Simulation summary

Formula & Case & Method & Remark & Result \\
\hline
β-silicon nitride & P$_{Si}$ defect, charge -1, atom: N with 2 Si at 1.74 Å and 1 P at 1.77 Å, 1.7 Å from the defect & r²SCAN & - & QTAIM atomic charge of N in the ground state -2.19 e; defect-induced change in the Bader charge on nitrogen 0.12 e \\
trimethylsilylated α-cristobalite SiO$_2$(101) (2.4 OSiMe3/nm², 2.4 OH/nm²) & N atom (in N2O; bonded to N, and to C of the surface; accepting an H bond from O) of reacted N2O (turned into CH3N2O (with CH3 from the slab, on Si)), surface coverage 0.61 nm⁻² & r²SCAN on r²SCAN+rVV10 geometries & one of several forms of this termination; other products may be lower; less sure, as electrons probably drifted into a level that the hole pulls down & net Bader charge of the core-ionized nitrogen atom, core-hole charge included -0.69 e; Bader electrons gained by the adsorbate upon core-hole creation (overestimates the charge transfer) 0.45 \\